compound  space group  case  functional  remark  result
AgMgGaSe₃  Cm  -  phonons at Γ and the response to a field (r2SCAN+rVV10)  -  εs (AMSET input) 8.9; effective phonon energy for polar optical scattering 31 meV
AgCu₃O₂  I4₁32  temperature: 600, bands: hse06, carriers: electrons, doping: 19  strained cells' stresses (r2SCAN+U)  -  P-wave modulus M as provided to AMSET 111 GPa
YW₄C₄  I4/m  -  r2SCAN  -  calculated density 12.85 g/cm3; energy above the lowest-energy combination of other phases 81 meV/atom; atomisation energy per atom 7.57 eV per atom; density of states at the Fermi level 0.42 per eV per atom
Y₂Rh₃Cu  R3̄m  -  PBEsol  -  volume per atom 16.8 Å³/atom
Mg₃Mn₅O₄(BO₃)₄  P1  -  r2SCAN+U  -  volume per atom 9.9 Å³/atom
HgAsP  P4₁2₁2  (112) slab  r2SCAN  -  workfunction 4.93 eV
AuSiAs  R3m  -  HSE06+D3  -  electronic contribution to the dielectric constant 10.96; frequency of the lowest Γ-point optical mode 81 cm-1; ω_max(Γ) with LO–TO splitting 506 cm-1
NaMoO3  P-1  -  r2SCAN  -  calculated density 4.40 g/cm3; energy above the lowest-energy combination of other phases 104 meV/atom; atomisation energy per atom 5.13 eV per atom
Ta2WSb  P42/mmc  (221) surface  r2SCAN+rVV10  -  workfunction 4.15 eV
Mg₃VO₄  Pm3̄m  temperature: 300  Boltzmann equation in r2SCAN+U  without scattering by spins  minimum over directions of the lattice thermal conductivity κl at 300 K from Boltzmann transport using r2SCAN with a Hubbard U correction 44.63 W/mK; r2SCAN+U Boltzmann-transport phonon thermal conductivity anisotropy factor (highest/lowest direction) at T = 300 K 1.00
Ca₂CrRe₂O₁₂  P2₁  (001) slab, no spin  r2SCAN  -  surface energy σ 0.33 J m⁻²
BaBiO₃  Pm3̄m  -  r2SCAN+rVV10  -  magnetic moment per atom 0.00 Bohr magnetons per atom
HfW₂O₈  Cmmm  -  r2SCAN+rVV10  -  calculated density 7.05 g/cm3; energy above the lowest-energy combination of other phases 306 meV/atom; atomisation energy per atom 6.65 eV per atom; density of states at the Fermi level 0.17 per eV per atom
Zr3Te4Se2  C2/m  -  r2SCAN+D4  -  magnetic moment per atom 0.00 Bohr magnetons per atom
CmO₂  Fm3̄m  -  r2SCAN  -  shear modulus G 51 GPa; E 139 GPa
Cs₇Cu₃As₂  P3̄m1  -  r2SCAN  the magnetic order is undecided  maximum atomic magnetic moment μ_max 0.04 μ_B; saturation magnetic polarisation Js 0.02 T; absolute spin polarisation at the Fermi level 5 %
Ba₂SrC₆F₅  P6̄m2  (0001) slab  r2SCAN  -  surface energy σ 0.48 J m⁻²
LiY₂Au₆  I4/mmm  (110) slab  r2SCAN  -  workfunction 3.87 eV
InGeAsSe  R3m  -  HSE06+D3  -  theoretical energy band gap 0.70 eV
MgSc₂O₄  Fd3̄m  temperature: 300  HSE06  -  κL along c at 300 K (HSE06, phonon BTE) 23.15 W/mK
AlTeBr  Pnnm  -  r2SCAN+rVV10  -  enthalpy of formation -0.87 eV per atom
TiPdAs  P-62m  -  r2SCAN+rVV10  -  calculated density 8.11 g/cm3; atomisation energy per atom 4.94 eV per atom; density of states at the Fermi level 0.129 per eV per atom
BaCaIr4  F-43m  -  r2SCAN  -  shear modulus G 45 GPa; E 122 GPa
NiPt₃P₈  R3̄  -  HSE06  -  theoretical smallest valence-to-conduction band separation at the same k-point 1.34 eV